Calculated properties

Q: What does DD-r²SCAN give for selenium replacing oxygen (Se_O) in monoclinic HfO2 (space group P21/c) (on O bonded to 4 Hf at 2.20 Å on average, magnetization 0 μB per cell at charge +6 and 1 μB per cell at charge +5, not the lowest-energy form at charge +6) (remark: it has rearranged away from the named sites; a lower electronic state was found; one charge is never the lowest (negative U); an unsure charge correction; the host also self-traps holes; such values missed their lab check)?
A: The vertical photoionization energy for hole emission from charge state +6 is 4.20 eV.

Q: What does r2SCAN give for Hf on Al's site in α-Al2O3 (space group R-3c) (net spin 0 μB at charge -1 and 1 μB at charge -2) (remark: one charge would lose its carrier to a band; such energies were too low in their lab check)?
A: The vertical absorption energy for exciting an electron from the defect at charge -2 to the conduction band is 1.48 eV and the vertical emission energy for radiative hole capture at charge state -2 is 5.67 eV.

Q: What does HISS give for Mg on Si's site next to interstitial H in alpha-quartz SiO2 (space group P3221) (net spin 1 μB at charge -2 and 0 μB at charge -3) (remark: one charge is never the lowest (negative U); the pair isn't bound at some charges; an unsure charge correction; such values missed their lab check)?
A: The vertical absorption energy for exciting an electron from the defect at charge -3 to the conduction band is 5.39 eV and the vertical emission energy for radiative hole capture at charge state -3 is 3.58 eV.

Q: What does r2SCAN give for ruthenium replacing zirconium (Ru_Zr) in monoclinic ZrO2 (total magnetic moment 0 μB for q = -2 and 1 μB for q = -3) (remark: a lower electronic state was found; one charge is never the lowest (negative U); one charge would lose its carrier to a band; such energies were too low in their lab check)?
A: The vertical absorption energy for exciting an electron from the defect at charge -3 to the conduction band is 2.15 eV.

Task: estimate the r2SCAN result for the chlorine interstitial (Cl_i) in c-Si (total magnetic moment 0 μB for q = +1 and 1 μB for q = 0) (remark: depends on the cell's size; such energies were too low in their lab check).
Answer: vertical absorption energy for exciting an electron from the defect at charge 0 to the conduction band 0.07 eV, vertical emission energy for radiative hole capture at charge state 0 0.70 eV and vertical photoionization energy for hole emission from charge state +1 0.75 eV

Task: estimate the HISS result for a lithium–vacancy defect pair (Li_Zn–V_O) in ZnGaInO4 (space group P2/m) (cation-ordered structure, O site coordinated by 3 In + 1 Zn (mean distance 2.12 Å), total magnetic moment 1 μB for q = 0 and 0 μB for q = -1) (remark: one charge is never the lowest (negative U); such values missed their lab check).
Answer: vertical absorption energy for exciting an electron from the defect at charge -1 to the conduction band 1.66 eV and vertical emission energy for radiative hole capture at charge state -1 2.39 eV

Q: What does HSE06 give for phosphorus replacing nitrogen (P_N) in β-Si3N4 (on N bonded to 3 Si at 1.74 Å on average, magnetization 1 μB per cell at charge -1 and 0 μB per cell at charge -2, not the lowest-energy form at charge -2) (remark: one charge is never the lowest (negative U); such energies were too low in their lab check)?
A: The vertical absorption energy for exciting an electron from the defect at charge -2 to the conduction band is 2.55 eV and the vertical emission energy for radiative hole capture at charge state -2 is 3.21 eV.

Q: What does r2SCAN give for a vacancy–hydrogen defect pair (V_N–H_i) in wurtzite GaN (space group P63mc) (total magnetic moment 0 μB for q = +2 and 1 μB for q = +1) (remark: one charge is never the lowest (negative U); such energies were too low in their lab check)?
A: The vertical absorption energy for exciting an electron from the defect at charge +1 to the conduction band is 1.69 eV and the vertical emission energy for radiative hole capture at charge state +1 is 0.68 eV.

Task: estimate the HSE06 result for the tantalum interstitial (Ta_i) in 4H-SiC (total magnetic moment 1 μB for q = 0 and 0 μB for q = -1) (remark: such energies were too low in their lab check).
Answer: vertical absorption energy for exciting an electron from the defect at charge -1 to the conduction band 0.79 eV, vertical emission energy for radiative hole capture at charge state -1 2.35 eV and vertical photoionization energy for hole emission from charge state 0 3.11 eV

Q: What does HSE06 give for manganese replacing gallium (Mn_Ga) in β-Ga2O3 (space group C2/m) (Ga site type: 6 × O at mean 2.00 Å, spin polarization 4 μB at q = 0 and 5 μB at q = -1) (remark: such energies were too low in their lab check)?
A: The vertical absorption energy for exciting an electron from the defect at charge -1 to the conduction band is 2.22 eV.